DFT results

| Formula | Symmetry | Case | Theory | Remark | Result |
|---|---|---|---|---|---|
| amorphous gallium-zinc oxide (2:1 Ga:Zn) | - | O atom (bonded to 2 Ga and 1 Zn; 3.16 Å from the defect) at an O vacancy holding one H (charge +1; as H on metal; the missing O was bonded to 3 Ga; nearest metals Ga at 1.7 Å, Ga at 2.1 Å, Ga at 3.0 Å, Ga at 3.0 Å and Zn at 3.1 Å) | r²SCAN | such values missed their lab check; a learned potential made the glass | C_Q(¹⁷O) -4.56 MHz; asymmetry parameter η of the electric field gradient tensor 0.88 |
| CMo2 | Pbcn, orthorhombic | ζ-Fe2N-type structure, axes a < c < b, in shear on (010) along [001], other stresses relaxed | r²SCAN | past the first instability in r2SCAN | elastic strain energy per atom at a shear strain of 21% 200.9 meV atom⁻¹; elastic strain energy per atom at a shear strain of 21.9% 214.5 meV atom⁻¹ |
| CH3CH2I adsorbed on Ru(0001) precovered with 1.9 chd per nm² | - | 1.59 nm² cell, chd: 1,3-cyclohexadiene | RPBE//rev-vdW-DF2 | the same calculation in rev-vdW-DF2 missed its lab check on clean surfaces | adsorption energy (negative values indicate binding) -0.02 eV |
| bare molybdenum (110) substrate | - | band of the S-C stretch of CH2 bonded to C and S (one mode per cell) at the reacting site after the step EtSH → SEt* + H* (EtSH dissociates at a bond to H), 1.1 nm² cell | rev-vdW-DF2 | not checked against measurements; the product may have lower forms | IR intensity per cell with the field normal to the surface 0.5 km/mol |